rutile SnO2 (P42/mnm) / LAK / hole effective mass m_h* harmonically averaged over directions 1.504 m_e
MgSnGe₂O₇ (C2) / mBJ (remark: doubtful) / hole effective mass m_h* harmonically averaged over directions 2.314 m_e
CdTiO₃ (Imma) / GGA-PBEsol / hole effective mass m_h* harmonically averaged over directions 1.675 m_e
Mg₃ZnO₄ (Cmmm), -1.6% uniaxial strain parallel to [010] / GGA-PBE (remark: doubtful) / hole effective mass m_h* harmonically averaged over directions 1.305 m_e
lonsdaleite (C) (P63/mmc), at 2 GPa / LDA / hole effective mass m_h* harmonically averaged over directions 0.463 m_e; vs measured: C (diamond, Fd-3m) at ambient pressure: hole mass 0.75 m_e (Hall effective mass)
K₃ZnCl₅ (I4/mcm) / LDA / hole effective mass m_h* harmonically averaged over directions 2.442 m_e
Li2TiWO6 (R3) / RPBE / hole effective mass m_h* harmonically averaged over directions 1.936 m_e
InGaS₂ (R3m), -2% (0001) biaxial strain / r2SCAN+D4 / hole effective mass m_h* harmonically averaged over directions 0.399 m_e